Calculated properties

| formula | system | functional | remark | result |
|---|---|---|---|---|
| non-crystalline SiO$_{2}$ of normal mass density from a bond-switching simulation | one HCl molecule, at one cell's bottleneck, in a ring of 9 Si and 9 O atoms, centred 1.92 Å from the nearest atom of the undisturbed glass, closest contact H to O 2.20 Å, at the transition state | r2SCAN+rVV10 | the glass is a bond-switching model | highest harmonic vibrational wavenumber of the guest in the rigid glass 2950 cm^-1; 2nd highest harmonic frequency of the guest (host atoms fixed) 440 cm^-1; rigid-host harmonic frequency ω of guest mode 3 (in descending order of frequency) 290 cm^-1; guest harm. vib. freq. (4th highest, glass fixed) 230 cm^-1; guest harm. vib. freq. (5th highest, glass fixed) 130 cm^-1 |
| amorphous Y2Si2O7 | one Kr atom, at one cell's bottleneck, in a ring of 4 Y, 3 Si and 7 O atoms, centred 0.24 Å from the nearest atom of the undisturbed glass, closest contact Kr to O 2.57 Å, at the transition state | r2SCAN+rVV10 | a learned potential made the glass; bonds of the glass change; a lower path may be missing | highest harmonic vibrational wavenumber of the guest in the rigid glass 210 cm^-1; 2nd highest harmonic frequency of the guest (host atoms fixed) 120 cm^-1 |
| amorphous-phase GeS$_{2}$ | one H2O molecule, static structure, most stable location in one simulation box, center-to-nearest-atom distance in undisturbed glass: 2.44 Å, shortest contact: O···Ge 1.91 Å | r2SCAN+rVV10 | a learned potential made the glass; bonds of the glass change | highest harmonic vibrational wavenumber of the guest in the rigid glass 2880 cm^-1; 2nd highest harmonic frequency of the guest (host atoms fixed) 2460 cm^-1; rigid-host harmonic frequency ω of guest mode 3 (in descending order of frequency) 1520 cm^-1; guest harm. vib. freq. (4th highest, glass fixed) 890 cm^-1; guest harm. vib. freq. (5th highest, glass fixed) 760 cm^-1; guest harm. vib. freq. (6th highest, glass fixed) 620 cm^-1 |
| amorphous-phase WO$_{3}$ | one Ar atom, at the TS, bottleneck of one cell, d(center–nearest atom) = 2.92 Å in the unperturbed host, guest–host d$_{min}$ = 2.99 Å for Ar···O | r2SCAN+rVV10 | a learned potential made the glass; its cells are open ones, with large voids | highest harmonic vibrational wavenumber of the guest in the rigid glass 110 cm^-1; 2nd highest harmonic frequency of the guest (host atoms fixed) 70 cm^-1 |
| amorphous-phase Nb$_{2}$O$_{5}$ | one N2 molecule, static structure, most stable location in one simulation box, center-to-nearest-atom distance in undisturbed glass: 1.13 Å, shortest contact: N···O 2.66 Å | r2SCAN+rVV10 | a learned potential made the glass; bonds of the glass change; the energy may include a settling of the glass | highest harmonic vibrational wavenumber of the guest in the rigid glass 2480 cm^-1; 2nd highest harmonic frequency of the guest (host atoms fixed) 250 cm^-1; rigid-host harmonic frequency ω of guest mode 3 (in descending order of frequency) 210 cm^-1; guest harm. vib. freq. (4th highest, glass fixed) 150 cm^-1; guest harm. vib. freq. (5th highest, glass fixed) 150 cm^-1; guest harm. vib. freq. (6th highest, glass fixed) 80 cm^-1 |
| amorphous-phase GeO$_{2}$ | one H2O molecule, at the TS, bottleneck of one cell, d(center–nearest atom) = 2.43 Å in the unperturbed host, guest–host d$_{min}$ = 1.84 Å for H···O | r2SCAN+rVV10 | a learned potential made the glass; the gas only turns or shifts at the saddle; a lower path may be missing | guest harm. vib. freq. (7th highest, glass fixed) 210 cm^-1; guest harm. vib. freq. (8th highest, glass fixed) 150 cm^-1 |
| amorphous-phase GeSe | one H2O molecule, static structure, most stable location in one simulation box, center-to-nearest-atom distance in undisturbed glass: 1.11 Å, shortest contact: O···Ge 2.00 Å | r2SCAN+rVV10 | a learned potential made the glass | guest harm. vib. freq. (7th highest, glass fixed) 330 cm^-1; guest harm. vib. freq. (8th highest, glass fixed) 210 cm^-1; guest harm. vib. freq. (9th highest, glass fixed) 180 cm^-1 |
| amorphous-phase TiSi$_{2}$O$_{6}$ | one CH4 molecule, static structure, most stable location in one simulation box, center-to-nearest-atom distance in undisturbed glass: 3.01 Å, shortest contact: H···O 2.42 Å | r2SCAN+rVV10 | a learned potential made the glass | highest harmonic vibrational wavenumber of the guest in the rigid glass 3150 cm^-1; 2nd highest harmonic frequency of the guest (host atoms fixed) 3140 cm^-1; rigid-host harmonic frequency ω of guest mode 3 (in descending order of frequency) 3120 cm^-1; guest harm. vib. freq. (4th highest, glass fixed) 3000 cm^-1; guest harm. vib. freq. (5th highest, glass fixed) 1550 cm^-1; guest harm. vib. freq. (6th highest, glass fixed) 1540 cm^-1 |